Computed values

At the r²SCAN molecular dynamics level, a primary knock-on arsenic atom in As1 Ga1 [F-43m, #216] (4-fold coordinated by Ga, 144 atoms in the cell, 0 K, knock-on direction ≈3° from [100] and 52° from an outward bond vector, Ga atom 4.3 Å ahead and 1.9 Å off that line, one run with recoil energy 13.1 eV) shows a number of As lattice sites left unoccupied of 1, a number of Ga lattice sites left unoccupied of 0.00, a total number of atoms left in interstitial, off-lattice or antisite positions of 2, a N_repl (same-species replacements) of 0.00 and a final PKA displacement of 5.2 Å.